Computed values

coincidence interface of Si-terminated NiSi2(111) with Ta-terminated WC-type TaN(0001), commensurate 7:12 interface supercell, rotated 10.9°, TaN strained -1%/-1% / r2SCAN (remark: an idealized interface) / shortest Ni-N distance across the interface: 4.12 Å / shortest Ni-Ta distance across the interface: 3.01 Å / shortest Si-N distance across the interface: 3.57 Å / shortest Si-Ta distance across the interface: 2.47 Å
coincidence interface of Si-terminated NiSi2(111) with N-terminated TiN(111), commensurate 7:12 interface supercell, rotated 10.9°, TiN strained -2.8%/-2.8% / r2SCAN (remark: an idealized interface; a lower structure may exist) / shortest Ni-N distance across the interface: 3.07 Å / shortest Ni-Ti distance across the interface: 3.98 Å / shortest Si-N distance across the interface: 1.75 Å / shortest Si-Ti distance across the interface: 2.71 Å